DFT results

Q: What does r²SCAN+rVV10 with HSE06 band edges give for monolayer MoS2 on ZrTe2 (remark: this method failed a lab check: a barrier's change between two contacts, against spectra)?
A: The n-SBH is 0.816 eV and the p-SBH is 1.26 eV.

Task: estimate the r²SCAN+rVV10 with HSE06 band edges result for a cubic Ti2C(111) contact on orthorhombic Ag2SeO4(001) (remark: this method failed a lab check: a barrier's change between two metals on one substrate).
Answer: n-SBH 0.279 eV and p-SBH 1.76 eV

Q: What does r²SCAN+rVV10 with HSE06 band edges give for a cubic YIr2(111) contact on monoclinic CuNbO3(021) (remark: this method failed a lab check: a barrier's change between two metals on one substrate)?
A: The n-SBH is 0.398 eV and the p-SBH is 1.84 eV.

Task: estimate the r²SCAN with HSE06 band edges result for CoSi/InAlAs2(001) (remark: this method failed a lab check: a barrier's change between two contacts on one III–V crystal; this method failed a lab check: a barrier's change between two nitrides or other such compounds on Si or Ge).
Answer: n-SBH 0.683 eV and p-SBH 0.677 eV

Task: estimate the r²SCAN+rVV10 with HSE06 band edges result for an orthorhombic Pd2B(110) contact on orthorhombic BaH2(001) (remark: this method failed a lab check: a barrier's change between two metals on one substrate).
Answer: n-SBH 1.23 eV and p-SBH 2.66 eV

Task: estimate the r²SCAN+rVV10 with HSE06 band edges result for a cubic FeCo(110) contact on cubic CdS(110) (remark: this method failed a lab check: a barrier's change between two metals on one substrate).
Answer: n-SBH -0.201 eV and p-SBH 2.31 eV

Q: What does r²SCAN+rVV10 with HSE06 band edges give for a hexagonal Tm(10-10) contact on cubic GaAs(110) (remark: this method failed a lab check: a barrier's change between two metals on one substrate; 4f levels left out)?
A: The n-SBH is 0.706 eV and the p-SBH is 0.600 eV.
When Tm on GaAs is measured, the Schottky barrier for electrons is 0.72 eV (film, 1e+16 carriers per cm³, MOCVD-grown GaAs, metal deposited in UHV, I-V).

Q: What does r²SCAN+rVV10 with HSE06 band edges give for Pm-3m TaIr3(110) on R-3m B6P(01-12) (remark: this method failed a lab check: a barrier's change between two metals on one substrate)?
A: The n-SBH is 1.44 eV and the p-SBH is 1.76 eV.

Task: estimate the r²SCAN+rVV10 with HSE06 band edges result for Fm-3m Ag(110) on P21/c Ba2Bi2O5(100) (remark: this method failed a lab check: a barrier's change between two metals on one substrate).
Answer: n-SBH 0.673 eV and p-SBH 2.06 eV

Q: What does r²SCAN+rVV10 with HSE06 band edges give for the TiN(110)–1L HfS2 interface (remark: this method failed a lab check: a barrier's change between two contacts, against spectra)?
A: The n-SBH is 0.230 eV and the p-SBH is 1.82 eV.

Task: estimate the r²SCAN+rVV10 with HSE06 band edges result for the YF3(010)–Au(111) interface.
Answer: n-SBH 4.51 eV

Q: What does r²SCAN+rVV10 with HSE06 band edges give for a fcc Au(111) contact on rhombohedral TiNb3O6(10-11) (remark: this method failed a lab check: a barrier's change between two metals on one substrate)?
A: The n-SBH is 0.971 eV and the p-SBH is 0.377 eV.